Calculated properties

| Crystal | Symmetry | Theory | Frequency of the lowest Γ-point optical mode (negative values denote imaginary frequencies) [cm⁻¹] |
|---|---|---|---|
| BHf$_{2}$Ru$_{6}$ | Fm$\bar{3}$m | SevenNet-0 (machine-learned potential) | 62.85 |
| Zn3HgS3Te | Pmm2 | Stillinger-Weber (force field) | 48.34 |